DFT results

According to PW91, tantalum disilicide in P3112 has a DOS within ~0.4 eV of E_F of 0.305 states/eV per atom.
According to LDA, a neutral Mo-on-Te antisite (next to 3 Mo) in TiMoS2Te2 in P3m1 (24-atom cell) (remark: doubtful) has a DOS within ~0.4 eV of E_F of 0.643 states/eV per atom.
At the AM05 level, TaNbW2C4 in P3m1 shows a DOS within ~0.4 eV of E_F of 0.347 states/eV per atom.
According to PBEsol, Nb substituting for Ta in YTaW4 in F-43m (1 in 4) has a DOS within ~0.4 eV of E_F of 0.483 states/eV per atom.
At the LDA level, a neutral rhodium-on-cadmium antisite (Rh_Cd) in RhCd2 in P4/mmm (24-atom simulation cell, -0.8% equibiaxial strain parallel to (001)) shows a DOS within ~0.4 eV of E_F of 0.512 states/eV per atom.
According to PBEsol, AgW in Pm-3m has a DOS within ~0.4 eV of E_F of 1.074 states/eV per atom and a mixing enthalpy (reference states: W and Ag, both in space group Im-3m) of 1132 meV/atom.
According to LDA, TaWMo2S8 in P3m1 has a DOS within ~0.4 eV of E_F of 0.187 states/eV per atom.
According to PBEsol, ZrTiTa12 in R-3 has a DOS within ~0.4 eV of E_F of 1.396 states/eV per atom and a mixing energy relative to TiTa6 and ZrTa6 in the R-3 structure of 2.564 meV/atom.
At the PBE level, a neutral platinum-on-nickel antisite (Pt_Ni) in PtNi2 in P-3m1 (27-atom simulation cell) shows a DOS within ~0.4 eV of E_F of 1.428 states/eV per atom, a spin polarization near the Fermi level of -60.64 %, a net spin magnetization integrated over the cell of 14.78 μB and a maximum local spin moment of 0.779 μB.
At the PBE level, WGeSi in Fmm2 shows a DOS within ~0.4 eV of E_F of 0.211 states/eV per atom.
At the PBE level, a germanium dopant on an antimony site (Ge_Sb) (site 4 of 4) in BaCaSb4 in Pm (1 in every 16 substituted) shows a DOS within ~0.4 eV of E_F of 0.266 states/eV per atom.
At the PBEsol level, pyrite-type gold diantimonide shows a DOS within ~0.4 eV of E_F of 0.435 states/eV per atom.